DFT results

Within vdW-DF-cx, a 2D sheet of VSe₂ [P3̄m1, #164] (1-layer) is found to have a D(E) averaged from about 0.2 eV below to about 0.2 eV above EF of 0.580 states/eV per atom, a spin polarisation of the electronic states near the Fermi level of -12.51 % and a highest spin magnetic moment among all atomic sites of 0.548 Bohr magnetons.
Within LDA, Ti2PtZn [P4mm] is found to have a D(E) averaged from about 0.2 eV below to about 0.2 eV above EF of 0.642 states/eV per atom and a mean carrier speed at the Fermi energy of 3.141 10⁵ m/s.
a (110)-oriented Li₂RhGa surface [F4̄3m, #216] (film thickness 4.2 Å) was studied in PBEsol, where its D(E) averaged from about 0.2 eV below to about 0.2 eV above EF equals 0.459 states/eV per atom.
Ba₂AgAuBi₂ [P6̄m2, #187] was studied in PBEsol (remark: doubtful), where its D(E) averaged from about 0.2 eV below to about 0.2 eV above EF equals 0.045 states/eV per atom.
Within rev-vdW-DF2, TaNbN₂ [Pmc2₁, #26] is found to have a D(E) averaged from about 0.2 eV below to about 0.2 eV above EF of 0.292 states/eV per atom.
The (100) surface of Ga2AlAsSb2 [I-4m2] (8.0 Å film) was studied in PBEsol, where its D(E) averaged from about 0.2 eV below to about 0.2 eV above EF equals 0.496 states/eV per atom.
The (110) surface of YAgIn [I4mm] (4.9 Å film) was studied in PBE, where its D(E) averaged from about 0.2 eV below to about 0.2 eV above EF equals 0.699 states/eV per atom.
A (111)-oriented film of AuGa₂ (around 7 angstroms thick, outermost gallium swapped out for germanium) was studied in PBEsol+SOC, where its D(E) averaged from about 0.2 eV below to about 0.2 eV above EF equals 0.482 states/eV per atom.
a (110)-oriented CoNiGeSi surface [P4mm, #99] (film thickness 6.6 Å) was studied in LDA, where its D(E) averaged from about 0.2 eV below to about 0.2 eV above EF equals 0.661 states/eV per atom.
Within r²SCAN, a (001)-oriented Cu surface [Fm3̄m, #225] (film thickness 14.3 Å) is found to have a D(E) averaged from about 0.2 eV below to about 0.2 eV above EF of 0.304 states/eV per atom.
a (001)-oriented Nb₂CN surface [Pmmn, #59] (film thickness 12.5 Å) was studied in PBE, where its D(E) averaged from about 0.2 eV below to about 0.2 eV above EF equals 0.437 states/eV per atom.
a (101̄0)-oriented Zr₃CN₂ surface [P3̄m1, #164] (film thickness 11.3 Å) was studied in optB88-vdW, where its D(E) averaged from about 0.2 eV below to about 0.2 eV above EF equals 0.324 states/eV per atom.